DFT results

- polar orthorhombic HfO<sub>2</sub> (Pca2<sub>1</sub>), shear strain of +3.38% between the [010] and [001] directions: SevenNet-l3i5+D3(BJ) (machine-learned potential) energy relative to the unstrained cell 3.279 meV/atom, shear stress 2.798 GPa
- Au<sub>2</sub>InBi<sub>2</sub> (P2<sub>1</sub>/m), (100)-plane biaxial strain: -0.8%: PBEsol energy relative to the unstrained cell 1.073 meV/atom, mean in-plane stress, positive in tension -0.659 GPa
- Ag<sub>7</sub>Al<sub>3</sub> (C2/m), shear strain of +0.75% between the [001] and [010] directions: r2SCAN energy relative to the unstrained cell 0.180 meV/atom, shear stress 0.459 GPa
- Li<sub>5</sub>HF<sub>4</sub> (R-3m), (0001)-plane biaxial strain: +3%: PET-MAD-S 1.6+D3(BJ) (machine-learned potential) energy relative to the unstrained cell 6.875 meV/atom, mean in-plane stress, positive in tension 4.465 GPa
- pyrochlore-type La<sub>2</sub>Zr<sub>2</sub>O<sub>7</sub>, (001)-plane biaxial strain: -2%: CHGNet 0.3.0 (machine-learned potential) energy relative to the unstrained cell 8.597 meV/atom, mean in-plane stress, positive in tension -4.846 GPa
- Sc<sub>6</sub>MgZnO<sub>2</sub> (Fm-3m), (110) biaxial strain, ε<sub>∥</sub> = +1.6%, ε<sub>⊥</sub> = 0: PET-OMat-S (machine-learned potential) energy relative to the unstrained cell 5.983 meV/atom, mean in-plane stress, positive in tension 3.312 GPa
- Ta<sub>3</sub>Nb<sub>2</sub>VAs<sub>3</sub>P<sub>3</sub> (C2), +4.5% [001] uniaxial strain: PET-OMat-S (machine-learned potential) energy relative to the unstrained cell 26.90 meV/atom, uniaxial stress, positive in tension 11.30 GPa
- alpha-Mg<sub>2</sub>V<sub>2</sub>O<sub>7</sub>, -3% [010] uniaxial strain: r2SCAN+D3(BJ)-ATM energy relative to the unstrained cell 4.792 meV/atom, uniaxial stress, positive in tension -4.356 GPa
- Cd<sub>4</sub>HgTe<sub>2</sub>Se<sub>3</sub> (Cm), (100) biaxial strain, ε<sub>∥</sub> = +3%, ε<sub>⊥</sub> = 0: Stillinger-Weber (force field) energy relative to the unstrained cell 18.49 meV/atom, mean in-plane stress, positive in tension 3.104 GPa
- Cs2RbTl3I6 (C2/m), -1.2% biaxial strain in the (001) plane: PET-OMat-S (machine-learned potential) energy relative to the unstrained cell 0.582 meV/atom, mean in-plane stress, positive in tension -0.146 GPa
- C<sub>6</sub>H<sub>9</sub>N<sub>3</sub>S<sub>2</sub> (P2<sub>1</sub>), (001)-plane biaxial strain: +2.4%: r2SCAN+D3(BJ) energy relative to the unstrained cell 0.546 meV/atom, mean in-plane stress, positive in tension 0.344 GPa
- MnGa<sub>2</sub>Al<sub>6</sub> (P-62m), ε = +2% along [0001], all other strain components zero: r2SCAN energy relative to the unstrained cell 2.598 meV/atom, uniaxial stress, positive in tension 2.584 GPa
- MnCo<sub>7</sub> (Fm-3m), (001)-plane biaxial strain: -1%: PBEsol (remark: doubtful) energy relative to the unstrained cell 1.998 meV/atom
- YbPd2Pt (P4/mmm), -1.6% biaxial strain in the (001) plane: SevenNet-0 (machine-learned potential) energy relative to the unstrained cell 3.363 meV/atom, mean in-plane stress, positive in tension -1.997 GPa
- GaAl<sub>2</sub>PAs<sub>2</sub> (Imm2), (100) biaxial strain, ε<sub>∥</sub> = -3%, ε<sub>⊥</sub> = 0: PBEsol energy relative to the unstrained cell 24.73 meV/atom, mean in-plane stress, positive in tension -6.280 GPa
- Bi<sub>2</sub>O<sub>2</sub>Se (I4/mmm), -0.8% [100] uniaxial strain: PET-OMat-S (machine-learned potential) energy relative to the unstrained cell 0.515 meV/atom, uniaxial stress, positive in tension -0.979 GPa